Calculated properties

- NbWReC [P4/nmm, no. 129]: r²SCAN B$_0$ 326 GPa
- TiAsTe [Immm, no. 71]: r²SCAN+rVV10 B$_0$ 93 GPa
- ZnWTeO$_6$ [P2$_1$2$_1$2, no. 18]: r²SCAN B$_0$ 63 GPa
- InN [F-43m]: r²SCAN+rVV10 B$_0$ 143 GPa [measured: InN (wurtzite, P63mc): bulk modulus 125.5 GPa (fitted with unusually high pressure derivative 12.7, angle-dispersive X-ray diffraction)]
- Ir$_{2}$CrTiB$_{2}$ [P$\bar{6}$2m]: r²SCAN B$_0$ 268 GPa
- IrPt$_8$ [R$\bar{3}$, no. 148], no spin: r²SCAN B$_0$ 285 GPa
- RbLuO2 [R-3m]: GGA-PBE B$_0$ 83 GPa
- Li2SnO3 [C2/c]: r²SCAN B$_0$ 112 GPa